Simulation summary

With r2SCAN+rVV10, we obtain for a polar o-phase (Pca21) HfO2 (001) film with 6 layers of metal ions and vacuum on both sides (c is the polar axis, no adsorbates, in-plane lattice allowed to relax, areas and surface polarity labels refer to the as-cut slab) (remark: not checked against measurements) an E_rel of the parent crystal (reference: bulk monoclinic P21/c) of 44.8 meV per cation. Calculations on a polar o-phase (Pca21) Hf0.5Zr0.5O2 (101) film with 8 layers of metal ions and vacuum on both sides (c is the polar axis, cation planes alternate between Hf and Zr, added ion pairs (H⁺ on the negative surface, OH⁻ on the positive), 1 per 1×2 cell of 74 Å²) with LDA on r2SCAN+rVV10 geometries (remark: not checked against measurements) yield an E_rel of the parent crystal (reference: bulk monoclinic P21/c) of 43.3 meV per cation. With HSE06 on r2SCAN+rVV10 geometries, we obtain for a polar o-phase (Pca21) ZrO2 (001) film with 2 layers of metal ions and vacuum on both sides (1 extra F⁻ on the positive face and 1 F in place of O on the negative per 27 Å² cell, polar c-axis, faces named by the as-cut polarization direction) (remark: not checked against measurements) an E_rel of the parent crystal (reference: bulk monoclinic P21/c) of 62.7 meV per cation.